Calculated properties

## ZnTe in F4̄3m, #216
r²SCAN results
Bader charge of Te (on the site beside 4 Zn): -0.59 e
Bader charge of Zn (on the site beside 4 Te): 0.59 e

## zinc-blende CdTe, tantalum-on-cadmium substitution (Ta(Cd)), charge +3, atom: Te with 1 Ta at 2.64 Å and 3 Cd at 3.08 Å, 2.6 Å from the defect
r²SCAN results
Bader charge of Te (ground state): -0.64 e
change in the Bader charge of Te (from the perfect crystal): -0.04 e